Simulation summary

near-interface As vacancy at Al2O3 on As-terminated GaAs(001), 3.6 Å into the GaAs from interface 1, the upper As-terminated (001) face of GaAs against Al2O3, at a site bonded to 4 Ga
functional: TASK
remark: one site in one model; a metastable level in HSE06; the same calculation in HSE06 missed its lab check
+3/+2 trap level above the GaAs valence band edge: 0.00 eV